CaIr3Ga4 (P4/mmm) by r²SCAN → volume 17.9 Å³/atom